Na2Pd3Sn5 (Cmc21)
functional: Meep, on r2SCAN
image contrast of the mask's dense lines: 93.4 %
mask's best-focus shift between two pitches: 12.7 nm

SrLaBi (I4/mmm)
functional: Meep, on r2SCAN
image contrast of the mask's dense lines: 93.7 %
mask's best-focus shift between two pitches: 13.1 nm

Ca$_7$Tl$_3$N$_2$ (Cmmm)
functional: Meep, on r2SCAN
image contrast of the mask's dense lines: 95.5 %
mask's best-focus shift between two pitches: 13.0 nm

Hf4NiAs (I422)
functional: Meep, on r2SCAN
image contrast of the mask's dense lines: 96.6 %
mask's best-focus shift between two pitches: 5.6 nm